| Crystal | System | Theory | Remark | Result |
|---|---|---|---|---|
| thermal ALD of CoSi₂ with Co(iPr-dad)2 precursor followed by SiH₄ co-reactant on CoSi₂(110) (Co/Si termination) | doses: 10 Pa for 2 s then 100 Pa for 10 s, with 5 s purges, iPr-dad: 1,4-diisopropyl-1,4-diazabutadiene | a mean-field microkinetic model on rev-vdW-DF2 (worse than guessing on published processes) | this model missed its lab check; the model has no sink for the precursor's carbon, so any that stays limits growth; no growth of CoSi2, with solid Si3N4 favoured; that may be false, as this functional puts deposition too far uphill; not yet steady | net Co loading per cycle at T = 100 °C 0.00 atoms/nm²; net Si loading per cycle at T = 100 °C 0.0091 atoms/nm² |
| thermal Co(EtCp)2 + HCHO ALD process for Co on the Co(0001) surface | doses: 10 Pa for 2 s then 100 Pa for 10 s, with 5 s purges | a mean-field microkinetic model on optB88-vdW//rev-vdW-DF2 (worse than guessing on published processes) | this model missed its lab check; the model has no sink for the precursor's carbon, so any that stays limits growth; saturation is unsure, as dense layers rebuild the surface; no growth of Co, with solid C favoured; that may be false, as this functional puts deposition too far uphill | net Co loading per cycle at T = 100 °C 0.00 atoms/nm²; net Co loading per cycle at T = 300 °C 0.00 atoms/nm²; net Co loading per cycle at T = 400 °C 0.00 atoms/nm² |